Compound; Symmetry; Method; Density of states within about 0.4 eV of the Fermi level [states/eV per atom]; Energy of mixing from Pt5Cu3 and Ag5Cu3 in the R-3m structure [meV/atom]
Ag4PtCu3; C2/m; GGA-PBEsol; 0.282; 3.179